Simulation summary

BaLa₂Te₄ (I-42d, no. 122); r2SCAN+rVV10; enthalpy of formation -1.96 eV/atom
Hf₂N₄Zr (C2/m, no. 12); r2SCANh; enthalpy of formation -1.87 eV/atom
MnP-type NiSi (Pnma); r2SCAN+rVV10; enthalpy of formation -0.49 eV/atom; vs experiment: formation enthalpy = -20.5 kcal/mol (298 K, listed as formation energy)
Rh₇Ru (Fm-3m, no. 225); DFT-r2SCAN; enthalpy of formation 0.02 eV/atom